First-principles data

DFT-LDA run on magnesium metatitanate [I4/mcm, No. 140] finished: density = 3.968 g/cm³, mean distance to the nearest neighbour = 1.965 Å, lattice constant a = 5.198 Å, lattice constant c = 7.445 Å, mean distance from the Mg site to its 12 nearest neighbours = 2.635 Å; vs experimental value: MgTiO3 (hexagonal, R-3): density = 3.91 g/cm³
HSE06 hybrid DFT run on Hg2 Mg4 Se3 Te3 [P3m1, No. 156] finished: computed band gap = 0.31 eV
r2SCAN meta-GGA run on In4O4SeS [P-6m2], +0.5% biaxial strain in the (0001) plane finished: volume = 15.4 Å³/atom
PET-OMat-S (machine-learned potential) run on ordered Hf0.5Zr0.5Nb2 [F-43m, No. 216] finished: lowest optical phonon at the zone centre (negative if imaginary) = 106.6 cm⁻¹